First-principles data

1. Zn$_{2}$GaCr$_{3}$Te$_{8}$(10$\bar{1}$1) surface (R$\bar{3}$m), a half layer of Cr termination above Zn: r2SCAN+rVV10 vertical relaxation of surface chromium (negative towards the centre of the slab) -0.28 Å
2. MgScGaO4 (Imma), Zr on Sc's site: r2SCAN with HSE06 band edges (remark: further charges may be stable) no. of unpaired e⁻ (charge +1) 0.00, no. of unpaired e⁻ (charge 0) 1
3. MoNBr3 (P-1): r2SCAN+rVV10 d$_{NN}$(Mo–N) 1.67 Å, d$_{NN}$(Mo–Br) 2.42 Å
4. Ga$_{3}$Al$_{2}$P$_{3}$S$_{3}$ (Pmm2), V$_{\mathrm{Al}}$ defect: r2SCAN with HSE06 band edges no. of unpaired e⁻ (charge +3) 0.00, no. of unpaired e⁻ (charge +1) 0.00, no. of unpaired e⁻ (charge 0) 1, no. of unpaired e⁻ (charge -1) 0.00, no. of unpaired e⁻ (charge -2) 1, no. of unpaired e⁻ (charge -3) 0.00
5. GeSi$_{3}$O$_{8}$(10$\bar{1}$0) surface (P3$_{2}$21), a half layer of Si termination above 2 O, from the bulk band edges: DFT-HSE06 ionization potential 9.15 eV
6. baddeleyite-type HfO$_{2}$, In$_{\mathrm{Hf}}$-La$_{\mathrm{Hf}}$: DFT-HSE06 net magnetic moment of the defect with charge -2 0 μ_B
7. Li$_{2}$CaGeO$_{4}$ (I$\bar{4}$2m), N$_{\mathrm{O}}$ defect: r2SCAN with HSE06 band edges no. of unpaired e⁻ (charge +1) 2, no. of unpaired e⁻ (charge 0) 1, no. of unpaired e⁻ (charge -1) 0.00
8. zinc blende InP, V$_{\mathrm{In}}$-V$_{\mathrm{P}}$: DFT-HSE06 net magnetic moment of the defect with charge +1 1 μ_B, net magnetic moment of the defect with charge 0 0 μ_B, net magnetic moment of the defect with charge -2 0 μ_B
9. LaCuIn (P-62m), (10-10) surface, ending in La over Cu: DFT-r2SCAN work function φ 2.77 eV
10. Ba$_{2}$CoSi$_{2}$O$_{7}$(110) surface (C2/c), O termination above O and Si, from the bulk band edges: r2SCAN+U ionization potential 5.29 eV
11. Sr$_{3}$PdGa$_{10}$O$_{20}$ (C2/m), V$_{\mathrm{Sr}}^{0}$ defect, site 2a at 0 0 0, Sr-rich: DFT-r2SCAN formation energy before geometry optimization 11.06 eV
12. 2H-WSe$_{2}$, Zn$_{\mathrm{i}}$ defect: r2SCAN+rVV10 with HSE06 band edges (remark: further charges may be stable) no. of unpaired e⁻ (charge +2) 0.00, no. of unpaired e⁻ (charge +1) 1, no. of unpaired e⁻ (charge 0) 0.00
13. B-Ta$_{2}$O$_{5}$, Cr$_{\mathrm{Ta}}$ defect: r2SCAN with HSE06 band edges emission FWHM at 300 K for electron capture in charge state -1 0.74 eV
14. beta-Li$_{3}$TaO$_{4}$(110) surface, Li$_{2}$O$_{2}$ termination above Li: DFT-r2SCAN vertical relaxation of surface oxygen (negative towards the centre of the slab) 0.00 Å
15. MgNi$_{4}$O$_{5}$(O$_{2}$)$_{2}$(010) surface (P2/c), 2 O termination above 2 O and Mg: DFT-r2SCAN surface energy per unit area 0.29 J/m²
16. YBS3O12 (C2/c), interstitial H, in the growth that favours it most: r2SCAN with HSE06 band edges formation energy (E$_{F}$ = E$_{g}$/2) 1.64 eV
17. spinel MgSc$_{2}$Se$_{4}$, Zn$_{\mathrm{Sc}}$ defect, in the growth that favours it most: r2SCAN with HSE06 band edges (remark: further charges may be stable) formation energy (E$_{F}$ = E$_{g}$/2) 1.02 eV
18. SbPO$_{4}$ (P2$_{1}$/m), H$_{\mathrm{i}}$ defect, in the growth that favours it most: r2SCAN+rVV10 with HSE06 band edges formation energy (E$_{F}$ = E$_{g}$/2) 1.39 eV
19. BaPr$_{2}$NiO$_{5}$(011) surface (Immm), a half layer of Ba termination above O, from the bulk band edges: r2SCAN+U (remark: 4f levels left out) ionization potential 3.12 eV
20. MgV$_{2}$O$_{4}$(110) surface (I4$_{1}$/a), a half layer of Mg termination above V$_{2}$O$_{4}$, pattern: 1 of 2 that end so: r2SCAN+U surface energy per unit area 1.52 J/m²
21. KZnSb (P6$_{3}$/mmc): r2SCAN+rVV10 d$_{NN}$(Zn–Sb) 2.60 Å, d$_{NN}$(K–Sb) 3.67 Å
22. SrLaInO$_{4}$ (Pca2$_{1}$), V$_{\mathrm{La}}$ defect: r2SCAN with HSE06 band edges emission FWHM at 300 K for electron capture in charge state -2 0.66 eV
23. YAG (Y$_{3}$Al$_{5}$O$_{12}$) (Ia$\bar{3}$d), Mo$_{\mathrm{Y}}$ defect, in the growth that favours it most: r2SCAN with HSE06 band edges formation energy at the VBM for charge state +3 -5.07 eV, formation energy at the VBM for charge state +2 -4.16 eV, formation energy at the VBM for charge state +1 -1.96 eV, formation energy at the VBM for charge state -1 7.69 eV
24. CdBeTe$_{2}$ (I$\bar{4}$2d), Te$_{\mathrm{Cd}}$ defect: r2SCAN+rVV10 with HSE06 band edges (−1/−2) CTL above the VBM 1.91 eV, (−1/−2) CTL below the CBM 0.82 eV